We ran r²SCAN+rVV10 on a surface Ru atom (bonded to H and 9 Ru, and to C of the adsorbate; level with the adsorbate-free surface's top heavy atom) beside intact adsorbed W(NtBu)2(NMe2)2 on adsorbate-free Ru(0001) (adsorbate coverage of 0.63 per nm²) (remark: partly dissociated, with a bond stretched by over 18%; at best metastable, as a reacted form is lower) and found that its Ru–H bond length is 1.93 Å, its smallest bonded Ru–Ru distance is 2.56 Å, its length of the longest ruthenium–ruthenium bond is 2.74 Å and its d(Ru–C_ads) is 2.59 Å.